Within hybrid DFT (HSE06), ordered Cd0.75Hg0.25Se [Cm, monoclinic] is found to have a volume of 29.1 Å³/atom.
A W_As center in AsTa [I41md, tetragonal] (x_W = 5.56%) was studied in optB88-vdW, where its calculated gap between filled and empty levels equals 0.000 eV.
Within DFT (r2SCAN), a Sn_Ga center (next to 1 N) in AlAs3Ga7N5 [P3m1, trigonal] (sublattice concentration 1/14) is found to have a lattice constant a of 7.069 Å, a lattice constant c of 5.725 Å, a mean distance from the doped site to its nearest neighbour of 2.081 Å and a change in volume per atom of 2.726 %.
A Pb_Cd center in ordered Cd0.5Hg0.5Te [I-42d, tetragonal] (sublattice concentration 1/8) was studied in hybrid DFT (HSE06), where its net spin moment of the cell equals 0.000 μB and its largest spin moment on one atom equals 0.000 μB.